PBEsol predicts that cubic AgCs2I6Lu in No. 225 has an electron effective mass of 0.21 electron masses.
PBEsol predicts that orthorhombic Hf2Mg3O7 in No. 36 has an electron effective mass of 0.41 electron masses.
PBE+D3(BJ) predicts that rhombohedral ordered GaSe0.5S0.5 in No. 160 has an electron effective mass of 0.15 electron masses.
PBE+D3(BJ) predicts that rhombohedral B4N3P in No. 166 (+3% shear strain between [1-100] and [11-20]) has an electron effective mass of 0.65 electron masses.
LDA gives rhombohedral ordered Ge2.5Si0.5N4 in No. 166 (-2.4% uniaxial strain along [1-100]) an electron effective mass of 0.36 electron masses.
PBEsol predicts that ZnO in P42/mnm has an electron effective mass of 0.15 electron masses. Experiment gives ZnO (wurtzite, P63mc) an electron mass of 0.24 m_e.
LDA gives monoclinic CdO2Sn in No. 8 (on the lattice of SnGeO2) an electron effective mass of 0.86 electron masses.
PBE predicts that hexagonal CaClF in No. 194 (+0.75% uniaxial strain along [1-100]) has an electron effective mass of 0.56 electron masses.
LDA predicts that monoclinic Nb2O10TaV in No. 6 has an electron effective mass of 1.10 electron masses.
PBEsol gives Zn2GeSiN4 in P21 (+6.75% shear strain between [001] and [010]) an electron effective mass of 0.26 electron masses.
r2SCAN gives rhombohedral Be2S4SeZn3 in No. 160 (+2.4% uniaxial strain along [11-20]) an electron effective mass of 0.44 electron masses.
PBE predicts that trigonal GeSi5 in No. 156 (-2% biaxial strain in the (0001) plane) has an electron effective mass of 0.29 electron masses.
PBE gives monoclinic GeLa2O7Si in No. 8 an electron effective mass of 0.56 electron masses.
r2SCAN gives rhombohedral BiKO2 in No. 166 an electron effective mass of 0.37 electron masses.
PBEsol predicts that orthorhombic Cs2Te3 in No. 36 (+2.25% shear strain between [100] and [010]) has an electron effective mass of 0.57 electron masses.
r2SCAN gives tetragonal Cl3K2Na in No. 139 (-2% biaxial strain in the (001) plane) an electron effective mass of 0.45 electron masses.
PBE gives monoclinic LaO3Sc in No. 12 (remark: doubtful) an electron effective mass of 2.93 electron masses.
LDA gives PbMgSeTe in P3m1 (at 4.5 GPa) an electron effective mass of 0.34 electron masses.
LDA (VWN) predicts that tetragonal Mg2O6SnZr in No. 123 has an electron effective mass of 0.24 electron masses.
WC+SOC predicts that a sheet of BiITe has an electron effective mass of 0.44 electron masses.
r2SCAN+D3(BJ) gives trigonal HfPtS4 in No. 156 (on the lattice of HfSnS4) an electron effective mass of 0.67 electron masses.
PBE+D3(BJ) predicts that 1T-HfSe2 (remark: doubtful: the gap is so narrow that the bands may be inverted) has an electron effective mass of 0.40 electron masses.
LDA predicts that trigonal Ga2N3Y in No. 156 has an electron effective mass of 0.21 electron masses.
rev-vdW-DF2 predicts that hexagonal BN (-0.75% uniaxial strain along [0001]) has an electron effective mass of 0.51 electron masses.